Compound, System, Functional, Remark, "ΔEB(O 1s, initial state) with respect to the pristine-film O average [eV]", "O 1s BE shift (initial state only, same atom, defective minus pristine) [eV]"
amorphous InGaZnO4 (cooled at 270 K/ps), "O atom (bonded to 1 In, 2 Ga and 1 Zn; 3.04 Å from the defect) at an O vacancy (charge 0; the missing O was bonded to 1 In, 1 Ga and 1 Zn; nearest metals Ga at 1.6 Å, In at 2.4 Å, Zn at 2.5 Å, Zn at 2.8 Å and In at 3.0 Å)", r2SCAN, not checked against measurements; a learned potential made the glass; it may ionize in a larger cell; with the core hole its sign may differ, 0.37, 0.08